When Zn incorporated on the Ga sublattice in Cu2InGaTe4 [No. 121] (1 out of 4) is calculated with DFT-PBEsol, the substitution energy is 0.1 eV.
We ran optB88-vdW on Au incorporated on the Sb sublattice in SnSb2Te4 [No. 166] (1 out of 8) and found that its substitution energy is 1.0 eV.
When Ta incorporated on the Nb sublattice in HfNb2C3 [No. 164] (1 out of 8) is calculated with DFT-PBEsol, the substitution energy is -0.2 eV.
We ran AM05 on Bi incorporated on the P sublattice in Ta3AsP2 [No. 187] (1 out of 8) (remark: doubtful: it includes the strain energy of another functional's geometry) and found that its substitution energy is 4.6 eV.
When Mg incorporated on the W sublattice in Ba3W2O9 [No. 167] (1 out of 4) is calculated with hybrid DFT (HSE06), the substitution energy is 9.4 eV.
When Br substituting for Cl in Ba2AuO2Cl [R-3m] (1 in 7) is calculated with r²SCAN+D3(BJ)-ATM, the substitution energy is 0.4 eV.
When In incorporated on the Sn sublattice (next to 2 S and 4 Se) in ZrSn3S4Se4 [No. 8] (1 out of 6) is calculated with PET-OMat-S (machine-learned potential), the substitution energy is 0.3 eV.
When Lu incorporated on the Y sublattice in tetragonal YC2 [No. 139] (1 out of 8) is calculated with DFT (LDA) (remark: doubtful: it includes the strain energy of another functional's geometry), the substitution energy is 0.2 eV.